First-principles data

The reaction Mn(OCH3)* + Cl* → Mn vacancy + MnCl(OCH3)(g) at a top Mn atom (originally bonded to 5 Cl) on MnCl₂(10-14) facet (in-plane supercell area: 1.58 nm2) was studied in RPBE//r2SCAN+rVV10 (remark: not checked against measurements), where its etch product desorption energy equals 1.25 eV.